Computed values

Q: What does r2SCAN+D3(BJ) give for beta-O [R-3m] (-2% biaxial strain in the (0001) plane) (remark: doubtful)?
A: The directionally averaged hole effective mass (harmonic mean) is 4.449 m0.

Task: estimate the GGA-PBEsol result for Pb2Cd3Se3Te2 [R3m].
Answer: directionally averaged hole effective mass (harmonic mean) 0.537 m0

Q: What does TASK give for K2NiF4-type Ca2GeO4 (+1.5% (100) biaxial strain)?
A: The directionally averaged hole effective mass (harmonic mean) is 1.401 m0 and the median ħω of optical transitions is 11.32 eV.

Q: What does r²SCAN give for MnLi2SiSe4 [#82]?
A: The directionally averaged hole effective mass (harmonic mean) is 1.245 m0 and the maximum local spin moment is 4.373 μ_B.

Task: estimate the r2SCAN+D3(BJ) result for ZnAs2F12 [#2] (remark: doubtful).
Answer: directionally averaged hole effective mass (harmonic mean) 4.673 m0

Q: What does GGA-PBEsol give for Ag2CaCl4 [C2/m]?
A: The directionally averaged hole effective mass (harmonic mean) is 1.070 m0, the VRH shear modulus G is 7.04 GPa, the VRH Young's modulus is 19.18 GPa, the isotropic Poisson ratio (VRH) is 0.362 and the aggregate compressional wave velocity VP is 2.938 km s⁻¹.

Task: estimate the r2SCAN+D3(BJ) result for CI3F [#62] (under 6 GPa pressure) (remark: doubtful).
Answer: directionally averaged hole effective mass (harmonic mean) 0.748 m0

Task: estimate the r2SCAN+rVV10 result for PdSiS2Se [#12].
Answer: directionally averaged hole effective mass (harmonic mean) 3.441 m0

Q: What does r²SCAN give for Pb3SnSeTe2S [Fmm2]?
A: The directionally averaged hole effective mass (harmonic mean) is 0.103 m0.

Task: estimate the mBJ result for Bi4Au3AgO8 [#44] (remark: doubtful).
Answer: directionally averaged hole effective mass (harmonic mean) 2.843 m0

Task: estimate the TASK result for GeFBr [P21/m] (remark: doubtful).
Answer: directionally averaged hole effective mass (harmonic mean) 0.594 m0

Task: estimate the GGA-PBEsol result for Al3InP2SbAs [#8] (+1% (100) biaxial strain).
Answer: directionally averaged hole effective mass (harmonic mean) 0.219 m0, E(ε) − E(0) 2.032 meV per atom and mean biaxial stress (tension positive) 1.433 GPa

Q: What does GAM give for ZnAt2 [#186]?
A: The directionally averaged hole effective mass (harmonic mean) is 0.503 m0.

Q: What does BEEF-vdW give for NiFr2F6 [#225]?
A: The directionally averaged hole effective mass (harmonic mean) is 3.856 m0.

Q: What does BLYP+D3(BJ) give for KB3S5 [#1] (remark: doubtful)?
A: The directionally averaged hole effective mass (harmonic mean) is 4.544 m0.

Q: What does HSE give for PbCs2F6 [#225] (remark: doubtful)?
A: The directionally averaged hole effective mass (harmonic mean) is 6.181 m0.